Calculated properties

Formula & Symmetry & Case & Theory & Remark & Mean in-plane stress, positive in tension [GPa] \\
\hline
CuZnCr4O8 & I-4m2 & biaxially strained by +1.2% in the (100) plane & PBEsol & doubtful & 3.280 \\
ZrSi2N4 & R3m & biaxially strained by +1.2% in the (0001) plane & PBEsol & doubtful & 4.332 \\